| Formula | Case | Theory | Remark | Result |
|---|---|---|---|---|
| fully strained Si0.5Ge0.5 on Si(001) | Ge atom (bonded to 2 Si at 2.40 Å and 2 Ge at 2.43 to 2.44 Å; 3.9 Å from the defect's centre; 4.9 Å into the Si0.5Ge0.5 from the interface) at a Si vacancy (charge 0; 2.1 Å into the Si0.5Ge0.5 from the interface) in a stack | HSE06 ΔSCF | atoms' shifts narrowly missed their lab check; one small model of the interface | core-level Ge 2p binding-energy shift (relative to the mean line inside the Si0.5Ge0.5 without the defect) -0.07 eV |
| GeO2/Ge(001) | Ge atom (bonded to 2 O at 1.76 to 1.98 Å and 2 Ge at 2.42 to 2.45 Å; 2.4 Å from the defect's centre; 1.0 Å into the Ge from the interface) at interstitial H (charge +1; 1.0 Å into the amorphous GeO2 from the interface) in a stack | PBEsol ΔSCF on HSE06 geometries | atoms' shifts narrowly missed their lab check; one small model of the interface | core-level Ge 2p binding-energy shift (relative to the same atom without the defect) 0.56 eV; initial-state part of the Ge 2p shift (relative to the same atom without the defect) 0.68 eV; final-state (screening) part of the Ge 2p shift (relative to the same atom without the defect) -0.12 eV |